According to optB88-vdW//r2SCAN+rVV10, the reaction Hf(NEtMe)4 → HfC12H32N4(H)* (in which the surface's O-H bond parts, with what it took from the surface in brackets; Hf(NEtMe)4 = tetrakis(ethylmethylamido)hafnium) at a full inhibitor layer of ethanol (bound by EtOH + OH* → C2H5O* + H2O; 5.9 per nm²), less one molecule per cell, on amorphous HfO2 with 6.7 OH per nm² (1.19 nm² cell) (remark: not checked against measurements; an unconfirmed saddle; crowded by its periodic images; one patch of a glass that a learned potential made) has a transition-state energy relative to the adsorbed state of 0.70 eV.
According to transition-state theory on rev-vdW-DF2//r2SCAN+rVV10, the reaction C4H7O2* → C4H7O* + O* at a full inhibitor layer of butanoic acid (bound by nPrCOOH → C4H7O2* + ½ H2; 6.1 per nm²) on pristine Cu(111) (A = 1.48 nm² per cell) (remark: r2SCAN+rVV10 missed its lab check on layers' densities and losses; faster ways of decomposing weren't searched; the product can fall back, so it assumes a further step that takes 1 s; the products may lie far above their lowest places; with estimated vibrations) has a log10 of the net rate per site in s⁻¹ at 150 °C, ignoring competing reactions of -21.1, a log10 of the net rate per site in s⁻¹ at 250 °C, ignoring competing reactions of -17.1, a log10 of the net rate per site in s⁻¹ at 350 °C, ignoring competing reactions of -14.4 and a log10 of the net rate per site in s⁻¹ at 450 °C, ignoring competing reactions of -12.5.
According to rev-vdW-DF2//r2SCAN+rVV10, the reaction O-H* + Ir(MeCp)(chd) → O-Ir(MeCp)(chd·H)* (Ir(MeCp)(chd) = (1,3-cyclohexadiene)(methylcyclopentadienyl)iridium) on amorphous SiO₂ surface bearing 4.1 OH groups per nm² (A = 1.45 nm² per cell) (remark: r2SCAN+rVV10 missed its lab check on barriers; one patch of a glass that a learned potential made; the saddle may be that of another motion; the slab has a lower form) has a transition-state energy relative to the adsorbed state of 0.86 eV and an apparent activation energy relative to the separated reactants of -0.15 eV.
At the transition-state theory on rev-vdW-DF2//r2SCAN+rVV10 level, MoF6 adsorbed on β-Si3N4(0001) with 6.0 Cl and 6.0 NH per nm² (1.50 nm² cell, gas at 10 Pa) (remark: not checked against measurements) shows a log10(θ) at adsorption-desorption equilibrium for the intact molecule, 250 °C, reactions ignored of -10.2.
At the transition-state theory on rev-vdW-DF2//r2SCAN+rVV10 level, the reaction Ir(MeCp)(chd) → Ir(chd)* + MeCp* (Ir(MeCp)(chd) = (1,3-cyclohexadiene)(methylcyclopentadienyl)iridium) on pristine Ru(0001) (at a gas pressure of 10 Pa, in a 1.01 nm² simulation cell) (remark: this method missed its lab check on sticking probabilities; a higher saddle may lie on the way; crowded by its periodic images) shows a log10(k_rev/s⁻¹) at 250 °C of 5.4 and a log10 of the fraction of impinging molecules that react at 250 °C of 0.0.
At the r2SCAN+rVV10 level, the reaction [C2H4S2]H* + Ru(EtCp)2 → [C2H4S2]Ru(EtCp)* + EtCpH (Ru(EtCp)2 = bis(ethylcyclopentadienyl)ruthenium) at a full inhibitor layer of 1,2-ethanedithiol (bound by ethanedithiol → C2H5S2* + ½ H2; 3.4 per nm²) on bare (100) face of TiN (A = 1.78 nm² per cell) (remark: not checked against measurements; other bonds change too; the reference layer relaxed to a lower form) shows a final-state energy with products adsorbed, relative to reactants at infinite separation of 0.52 eV and a ΔE_rxn (separated reactants → separated products) of 0.31 eV.
According to transition-state theory on optB88-vdW//r2SCAN+rVV10, the reaction Zr(NMe2)4 → C8H23N4Zr* + H* (by C-H scission; Zr(NMe2)4 = tetrakis(dimethylamido)zirconium) at a full inhibitor layer of aniline (bound by aniline → C6H6N* + ½ H2; 2.7 per nm²), less one molecule per cell, on pristine W(110) (at a gas pressure of 10 Pa, in a 1.48 nm² simulation cell) (remark: not checked against measurements; assumes that the H is carried off; its electronic state is in doubt; with estimated vibrations) has a log10 of the net rate per site in s⁻¹ at 150 °C, ignoring competing reactions of -0.8, a log10 of the net rate per site in s⁻¹ at 250 °C, ignoring competing reactions of -2.1 and a log10 of the net rate per site in s⁻¹ at 350 °C, ignoring competing reactions of -2.8.
At the transition-state theory on ωB97M-V//r2SCAN+rVV10 level, methoxo(methyl)bis(methylcyclopentadienyl)hafnium adsorbed on H-passivated Si(110) with a single H bonded to every outermost Si atom (at a gas pressure of 10 Pa, in a 1.25 nm² simulation cell) (remark: not checked against measurements) shows a log10(θ) at adsorption-desorption equilibrium for the intact molecule, 250 °C, reactions ignored of -8.2.
At the transition-state theory on ωB97M-V//r2SCAN+rVV10 level, Mo(CO)6 adsorbed on a full inhibitor layer of trimethoxy(phenyl)silane (bound by SiPh(OMe)3 + H* → SiC8H11O2* + CH4O; 1.8 per nm²), less one molecule per cell, on amorphous Al₂O₃ surface bearing 7.2 OH groups per nm² (at a gas pressure of 10 Pa, in a 1.11 nm² simulation cell) (remark: not checked against measurements; one patch of a glass that a learned potential made; the slab has a lower form; with estimated vibrations) shows a log10(θ) at adsorption-desorption equilibrium for the intact molecule, 250 °C, reactions ignored of -5.4.
At the r2SCAN+rVV10 level, the reaction Mo(CO)6 → Mo(CO)5* + CO on hydroxylated rutile SnO₂(110), with 4.7 terminal OH and 4.7 bridging OH per nm² (A = 1.29 nm² per cell) (remark: not checked against measurements; sensitive to the slab's thickness) shows a final-state energy with products adsorbed, relative to reactants at infinite separation of 0.49 eV and a ΔE_rxn (separated reactants → separated products) of 0.46 eV.
According to transition-state theory on optB88-vdW//r2SCAN+rVV10, bis(ethylcyclopentadienyl)ruthenium adsorbed on a full inhibitor layer of (dimethylamino)trimethylsilane (bound by SiMe3(NMe2) + H* → SiC3H9* + C2H7N; 2.7 per nm²), less one molecule per cell, on amorphous MoO₃ surface bearing 4.1 OH groups per square nanometer, a model of the native oxide on Mo metal (A = 1.46 nm² per cell) (remark: not checked against measurements; one patch of a glass that a learned potential made; with estimated vibrations) has an Arrhenius activation energy for molecular desorption (250 °C) of 1.40 eV, a lg(k_des/s⁻¹), molecular desorption, T = 150 °C of 1.5, a lg(k_des/s⁻¹), molecular desorption, T = 250 °C of 4.7 and a lg(k_des/s⁻¹), molecular desorption, T = 350 °C of 6.9.